formula, symmetry, system, method, remark, result
double perovskite MgLa2GeO6, -, -, hybrid DFT (HSE06), -, a-axis lattice constant 5.515 Å; c lattice constant 13.29 Å
LaCuO3, "Imma, orthorhombic", "neutral oxygen monovacancy (6-fold site), cell size N_atoms = 40", hybrid DFT (HSE06), -, N(E) within ~0.4 eV of EF 0.187 states/eV per atom
Ir2Si, "Pnma, orthorhombic", "ruthenium at the iridium position (site 1 of 2), 1-in-16 replacement", DFT (PBEsol), -, N(E) within ~0.4 eV of EF 0.464 states/eV per atom
Mg2Ni3In3, "P63/mcm, hexagonal", "neutral nickel-on-magnesium antisite, cell size N_atoms = 32", r2SCAN+rVV10, -, N(E) within ~0.4 eV of EF 0.482 states/eV per atom
HgGeSe, "P3m1, trigonal", "zinc at the mercury position, 1-in-9 replacement", DFT (r2SCAN), -, N(E) within ~0.4 eV of EF 0.058 states/eV per atom
cubic perovskite SrFeO3, Pm-3m, "Mn substituting for Fe, 1 in 8", vdW-DF2, -, N(E) within ~0.4 eV of EF 0.323 states/eV per atom; spin polarization around the Fermi energy -25.97 %; total spin moment ms of the cell 26.36 μB; largest atomic spin magnetic moment 2.728 μB
Ir2Rh (0001) surface, "P-3m1, trigonal", slab thickness = 6.6 Å, PBEsol+DMFT, -, maximum long-time d-shell magnetic moment in the paramagnetic phase 0.128 μB; max. instantaneous d moment 1.273 μB; quasiparticle mass enhancement 1.068
Hf2VGe2, P4/mbm, -, DFT (LDA), -, N(E) within ~0.4 eV of EF 0.656 states/eV per atom
Cu3Zn (10-10) surface, "P63/mmc, hexagonal", slab thickness = 8.8 Å, DFT (r2SCAN), -, E_surf 1.39 J/m2
PdAuIn2 (1 1 0) surface, "P4/mmm, tetragonal", slab thickness = 7.0 Å, HSE12, doubtful, work function Φ 4.51 eV
Zr4RhGe (1 0 0) surface, "I422, tetragonal", slab thickness = 13.1 Å, DFT (PBEsol), -, work function Φ 3.34 eV
TaSn2SSe5, "Cm, monoclinic", "neutral interstitial lithium, cell size N_atoms = 27", rVV10, -, N(E) within ~0.4 eV of EF 0.308 states/eV per atom